DFT results

* a-InGaZnO4 cooled at a rate of 3 × 10¹² K/s, O atom (bonded to 1 In, 1 Ga and 1 Zn; 2.86 Å from the defect) at an O vacancy (charge 0; the missing O was bonded to 3 In; nearest metals In at 1.9 Å, In at 2.0 Å, In at 2.1 Å, Zn at 2.9 Å and Ga at 3.4 Å): r2SCAN meta-GGA (remark: such values missed their lab check; a learned potential made the glass) ¹⁷O quadrupole coupling C_Q (eQV_zz/h) 4.76 MHz, ηQ 0.54
* Al_Mo in free-standing monolayer 2H-MoS2: HSE06 hybrid DFT (remark: the spin is unsure; such sites, shapes and spins missed their lab check) total spin moment, charge state +1 2 Bohr magnetons, total spin moment, charge state 0 3 Bohr magnetons, total spin moment, charge state -1 2 Bohr magnetons
* SiF2 on the bare NiAl(110) surface, 1.08 intact molecules per nm²: vdW-DF2 (remark: the same calculation in r2SCAN+rVV10 missed its lab check) adsorbate binding energy Eb (more negative = stronger binding) -1.17 eV
* unfunctionalized Cu2O(111), ordered monolayer of the thiol C12H23F3S (R-SH → RS* + H*, R = 12,12,12-trifluorododecyl, H* on a surface anion), molecular coverage 2.15 nm⁻², 2 per periodic cell: rev-vdW-DF2 (remark: not checked against measurements; a non-stoichiometric surface may be more stable; includes a rearrangement of the surface) average reaction energy per adsorbate (uncoated surface and gas as reference, negative = favourable) -2.94 eV, monolayer formation energy per unit area from the uncoated surface and the gas (negative if favourable) -6.3 eV/nm²
* Si(110) covered by a monolayer of hydrogen (one atom bound to each uppermost Si), butanethiol adsorbed, cell footprint 1.25 nm²: r2SCAN+rVV10 shortest distance from the molecule's H to the surface's Si 3.02 Å
* clean GaAs(111)B(2×2) slab, reaction AsH3(g) → AsH2* + H* (dissociative adsorption) at two atoms of one trimer (bare As and bare As), cell cross-section 1.66 nm² parallel to the surface: rev-vdW-DF2//r2SCAN+rVV10 (remark: r2SCAN+rVV10 missed its lab check on barriers) activation barrier from the adsorbed state 1.84 eV, relative energy of the transition state (zero = separated reactants) 1.60 eV, activation energy of the reverse reaction 1.78 eV, overall energy barrier (largest rise from any state to a later one) 1.84 eV
* hydroxylated bixbyite In2O3(111) (3.4 bridging OH nm⁻²) after exchange of 1.1 OH nm⁻² for Br, reaction OH(surface) + HBr(g) → Br(surface) + H2O(g), simulation cell with a 1.78 nm² cross-section parallel to the surface: rev-vdW-DF2//r2SCAN+rVV10 (remark: not checked against measurements) mean ΔE_rxn from zero up to this coverage -1.15 eV, average ΔE of reaction over the coverage range from 0.6 per nm² to the present coverage -1.14 eV
* clean TiN (100) facet, reaction [C4H9S]* + Ru(dmbd)(CO)3 → [C4H9S]Ru(dmbd)(CO)2* + CO (Ru(dmbd)(CO)3 = tricarbonyl(2,3-dimethylbutadiene)ruthenium) at a full inhibitor layer of butanethiol (bound by BuSH → C4H9S* + ½ H2; 5.6 per nm²), less one molecule per cell,, at a gas pressure of 10 Pa, in a 1.78 nm² simulation cell: transition-state theory on rev-vdW-DF2//r2SCAN+rVV10 (remark: not checked against measurements; from a constrained structure, not a true saddle; the reference layer relaxed to a lower form; with estimated vibrations) log10 of the reaction probability at 250 °C -32.9
* reaction MoBr4* + SiCl3* → MoBr3* + SiBrCl3* on Mo/Si-terminated tetragonal MoSi2(110): harmonic transition-state theory on optB88-vdW//rev-vdW-DF2 (remark: the same calculation in rev-vdW-DF2 missed its lab check on barriers; close to its periodic image, so may depend on the cell's size; a much lower path may exist) log10 of the forward rate constant in site⁻¹ s⁻¹ at 200 °C and unit coverages -1.5, log10 of the forward rate constant in site⁻¹ s⁻¹ at 300 °C and unit coverages 1.0, log10 of the forward rate constant in site⁻¹ s⁻¹ at 400 °C and unit coverages 2.7, log10 of the reverse rate constant in s⁻¹ at 300 °C, per site at unit coverages 7.0
* wurtzite Al0.75Sc0.25N with P on 2.08% of the anion sites, stress-free, one quasi-random Al36Sc12PN47 cell, single domain: DFT-LDA (remark: not checked against measurements) C11 321 GPa, C12 155 GPa, C13 131 GPa, C33 232 GPa, C44 100 GPa
* self-localized holes in the peroxide configuration (q = +2) in an amorphous Ga-Zn-O network with 1 Ga to every 1 Zn, localized within a few Å of an O site at the valence band maximum, originally coordinated by three Zn at 1.90, 1.91 and 1.93 Å: HISS (remark: a learned potential made the glass; not checked against measurements, and a related check on crystals missed; a single hole may be bound too weakly; one site in one model) correlation energy U -0.62 eV
* the gas-phase dissociative ionization e⁻ + BH(OMe)2 → B(OMe)2 + H⁺ + 2 e⁻: B2GP-PLYP-D3(BJ)//ωB97X-D3(BJ) (remark: not checked against measurements) 0 K thermochemical threshold energy 18.06 eV
* gas-phase reaction MgCp(iBu) → MgCp + iBu: a collision-limit estimate on CCSD(T)//PBE0-D3(BJ) (remark: not checked against measurements) log10 of the upper-bound first-order rate constant (s⁻¹) in the high-pressure limit at 200 °C -9.4, log10 of the upper-bound first-order rate constant (s⁻¹) in the high-pressure limit at 300 °C -4.4, log10 of the upper-bound first-order rate constant (s⁻¹) in the high-pressure limit at 400 °C -0.9
* TiAl [P4/mmm], P migration by the interstitial mechanism, in the slowest direction, within the (001) plane: r2SCAN + harmonic transition-state theory (remark: not checked against measurements; run without spin, though r2SCAN would give the crystal moments; most of the impurity would be trapped at vacancies, so a measured diffusivity would be lower) common logarithm of the diffusion constant in m² s⁻¹ at 100 °C -28.8, common logarithm of the diffusion constant in m² s⁻¹ at 400 °C -18.5, common logarithm of the diffusion constant in m² s⁻¹ at 800 °C -13.7, activation energy for diffusion from the Arrhenius slope at 400 °C 1.72 eV, log₁₀ of the diffusivity prefactor in m²/s at 400 °C -5.6
* fcc Ag bicrystal boundary of Σ3 asymmetric tilt type, (55-1)∥(117), tilt axis [1-10]: r2SCAN meta-GGA (remark: this method missed its lab check; a lower structure may exist) γGB 0.319 J/m^2, ΔV/A 0.18 Å
* isolated neutral Rb–Rh diatomic system, lowest-energy state found, zero impact parameter, as a function of c.m. collision energy: scalar-relativistic CCSD(T) (remark: not checked against measurements) r_min(E = 1000 eV) 0.659 Å, r_min(E = 3000 eV) 0.4689 Å
* amorphous 5:1:3 indium-gallium-zinc oxide, Zn atom (neighbours O at 1.93, 1.96, 1.99 and 2.00 Å; nearest metal Zn at 2.94 Å; 2.61 Å from the defect) at interstitial H (charge +1; as a hydroxyl; nearest metals Zn at 2.6 Å, In at 2.8 Å, Zn at 2.8 Å, In at 2.9 Å and Ga at 3.0 Å): r2SCAN meta-GGA (remark: not checked against measurements; a learned potential made the glass; includes a lasting rearrangement of the glass; without the cell's charged background, about 0.2 eV higher per unit of positive charge; with the core hole its sign may differ) Zn 1s BE shift (initial state only) vs. mean Zn BE of the defect-free film 0.10 eV, initial-state Zn 1s core-level binding energy shift relative to the same atom in the defect-free structure 0.41 eV
* beta-SiC, carbon interstitial (C_{i}), energetically preferred configuration in each charge state: HSE06 hybrid DFT (remark: not checked against measurements) ε(1+/2+) − Ev 1.03 eV, rate of change with pressure of ET − EV for the (+2/+1) level 4 meV/GPa, linear pressure coefficient of E_CBM − ε(+2/+1) -7 meV/GPa
* monoclinic (P21/c) ZrO2 with Ga on 6.25% of the cation sites and compensating vacancies on 1.56% of the O sites, clamped to the polar phase's (001) plane at +2% biaxial strain, in its own lowest orientation, one quasi-random Zr30Ga2O63 cell: r2SCAN+rVV10 (remark: not checked against measurements) average low-frequency dielectric constant at constant strain 19.4, static out-of-plane κ at fixed strain, long and twofold axes in the film plane 21.8, average high-frequency dielectric constant ε∞ 4.79, minimum principal value of the static relative permittivity tensor at fixed strain 16.5, intermediate principal value of the clamped static dielectric tensor 19.8, largest principal static εr at constant strain 22.0
* one Al atom on free-standing monolayer 1H-MoS2 with Nb in place of one Mo: r2SCAN+rVV10 (remark: this method missed its lab check) binding energy at the most stable site, relative to the free atom (positive = bound) 3.51 eV, penetration transition-state energy vs. free atom 1.45 eV, energy of the Al atom at its global minimum site, bulk Al as reference 0.23 eV, ETS for penetration vs. bulk Al 5.19 eV, energy of the most strongly bound site measured from the adatom state on the pristine sheet -1.93 eV, saddle-point energy for permeation through the sheet, relative to an adatom on the pristine sheet 3.03 eV
* reaction MoH2Cp2* + H* → MoH2(Cp)* + CpH* on Mo(110) precovered with 4.6 H per nm², 1.75 nm² of surface per periodic cell: RPBE//rev-vdW-DF2 (remark: the barrier may be too low, as DFT didn't follow the whole path; DFT didn't follow the whole path) Ea relative to separately adsorbed reactants 1.11 eV
* isolated neutral Ne–Cr diatomic system, spin treatment: unrestricted, state: lowest found: scalar-relativistic r2SCAN net number of unpaired electrons at 0.9 Å 0.00, net number of unpaired electrons at 1 Å 4, net number of unpaired electrons at 1.1 Å 4, net number of unpaired electrons at 1.2 Å 4, net number of unpaired electrons at 1.3 Å 4, net number of unpaired electrons at 1.4 Å 4
* zinc-blende AlAs [F-43m], Sb on As's site, neutral, 1e20 defects/cm³: PBEsol (partly with r2SCAN force constants) + T-matrix and Boltzmann transport (remark: the same calculation in r2SCAN missed its lab check) phonon thermal conductivity kph at 300 K for a Casimir length of 20 nm 6.86 W m-1 K-1, phonon thermal conductivity kph at 300 K for a Casimir length of 100 nm 14.9 W m-1 K-1, phonon thermal conductivity kph at 300 K for a Casimir length of 1000 nm 28.4 W m-1 K-1
* isolated neutral Nb–Hg diatomic system, spin treatment: unrestricted, state: lowest found: scalar-relativistic CCSD(T) (remark: unlike r2SCAN's) net number of unpaired electrons at 0.9 Å 1